Calculated properties

Ti₄Ta₅Nb₄ (space group C2/m) by r2SCAN -> total magnetic moment per atom 0.0 μ_B/atom
Pd9Ge2Bi (space group P4/mmm) by r2SCAN -> number of electrons in occupied 6s states per Bi atom 1.7, occupied Bi 6s band center relative to the Fermi level -11.50 eV, number of electrons in occupied 6p states per Bi atom 2.9, occupied Bi 6p band center relative to the Fermi level -4.91 eV
Y₅PtSe₄ (space group I4/mmm) by r2SCAN -> average Bader volume of Y 15.9 Å³, average Bader volume of Pt 36.1 Å³, average Bader volume of Se 31.6 Å³
LuRuGa2 (space group P21/m) by r2SCAN -> reflectance (λ = 450 nm) 47 %, reflectance (λ = 550 nm) 53 %, reflectance (λ = 633 nm) 53 %, reflectance (λ = 650 nm) 53 %
Tl₂SnCl₂F₂ (space group I4/mmm) by r2SCAN+rVV10 -> minimum tin–fluorine bond distance d_min 2.30 angstrom, minimum tin–chlorine bond distance d_min 2.89 angstrom, minimum thallium–chlorine bond distance d_min 3.03 angstrom
La₂PtIn₃ (space group P6₃/mmc) by r2SCAN -> g(EF) 0.48 per eV per atom
Tl₈NpS₆ (space group R3̄) by r2SCAN+rVV10 shifted to the HSE06 gap -> calculated absorption onset energy minus bandgap 0.21 eV, absorption threshold for vertical transitions at α = 10 μm⁻¹ 2.48 eV, direct-transition absorption coefficient α(589 nm) 2.7 per μm, ideal solar cell efficiency for a 0.5 μm thick absorber with direct absorption only 21.0 %
Fe₄Al₁₃ (space group C2/m) by r2SCAN -> enthalpy of formation -0.2 eV atom⁻¹